Electrons as charge carriers in clinopyroxene CaMgGe<sub>2</sub>O<sub>6</sub> was studied in HSE06 + spin-orbit coupling, where its Seebeck coefficient α for a doping density of 1e+18/cm³ at 600 K equals -465 uV/K, its Seebeck coefficient α for a doping density of 1e+19/cm³ at 600 K equals -271 uV/K and its Seebeck coefficient α for a doping density of 1e+20/cm³ at 600 K equals -105 uV/K.

Electrons as charge carriers in scheelite-type potassium perrhenate was studied in r2SCAN + spin-orbit coupling, where its Seebeck coefficient α for a doping density of 1e+18/cm³ at 300 K equals -646 uV/K, its Seebeck coefficient α for a doping density of 1e+19/cm³ at 300 K equals -448 uV/K, its Seebeck coefficient α for a doping density of 1e+20/cm³ at 300 K equals -254 uV/K and its Seebeck coefficient α for a doping density of 1e+21/cm³ at 300 K equals -93 uV/K.